At the DD-PBE0 on HSE06 geometries level, sulfur at a substitutional site in diamond cubic silicon (charge +1, spin 1/2, about Td symmetry, nucleus: Si with 4 Si at 2.35 to 2.36 Å, 3.86 Å from the atom with the most spin, mean of 12 alike) (remark: the isotropic part lacks core polarization) shows an isotropic ²⁹Si hyperfine coupling a of -3.43 MHz and an axial ²⁹Si hyperfine coupling b (A∥ = a + 2b) of -0.43 MHz. According to PBEsol on HSE06 geometries, Co on Si's site in 3C-SiC (F-43m) (3C polytype, charge 0, spin 1/2, about Cs symmetry, nucleus: Si with 4 C at 1.86 to 1.89 Å, 3.13 Å from the atom with the most spin) (remark: another electronic state than HSE06's; the isotropic part lacks core polarization) has an isotropic ²⁹Si hyperfine coupling a of -11.8 MHz and an axial ²⁹Si hyperfine coupling b (A∥ = a + 2b) of -1.25 MHz. According to r2SCAN on HSE06 geometries, a niobium atom occupying a silicon lattice site in beta-silicon nitride (charge -1, spin 1, about Cs symmetry, nucleus: Si with 4 N at 1.66 to 1.76 Å, 3.03 Å from the atom with the most spin, mean of 2 alike) (remark: the isotropic part lacks core polarization) has an isotropic ²⁹Si hyperfine coupling a of -17.1 MHz and an axial ²⁹Si hyperfine coupling b (A∥ = a + 2b) of -0.91 MHz. At the r2SCAN on HSE06 geometries level, the complex formed by a hafnium atom occupying a silicon lattice site and a sulfur atom occupying an oxygen lattice site in α-quartz silicon dioxide (charge +3, spin 1/2, about C1 symmetry, nucleus: Si with 3 O at 1.59 Å and 1 S at 2.34 Å, 2.34 Å from the atom with the most spin) (remark: the isotropic part lacks core polarization) shows an isotropic ²⁹Si hyperfine coupling a of 23.8 MHz and an axial ²⁹Si hyperfine coupling b (A∥ = a + 2b) of 0.93 MHz.